Calculated properties

formula & symmetry & system & method & ΔEf [eV per atom] \\
\hline
ordered TiS₀.₅Se₁.₅ & #164 & P3̄m1 atomic arrangement with 12% mixed pairs & vdW-DF-C09 & -1.35 \\